At the r2SCAN level, the V_Al–N complex in cubic nickel monoaluminide (NiAl) (space group Pm-3m) (N coordination: 2 Ni + 3 Al, one Ni relocated (Ni site → Al site)) shows a N vibrational energy ħω (lowest of three modes, frozen host lattice) of 60 meV, an energy quantum of the second-highest of the three localised nitrogen vibrations with the host held fixed of 66 meV and a highest vibrational mode energy ħω of N (host atoms fixed) of 73 meV.

According to r2SCAN, the V_Si–N complex in orthorhombic iridium monosilicide (IrSi) (space group Pnma) (N coordinated to 4 Ir, host Ir in off-lattice positions) has a N vibrational energy ħω (lowest of three modes, frozen host lattice) of 55 meV, an energy quantum of the second-highest of the three localised nitrogen vibrations with the host held fixed of 72 meV and a highest vibrational mode energy ħω of N (host atoms fixed) of 88 meV.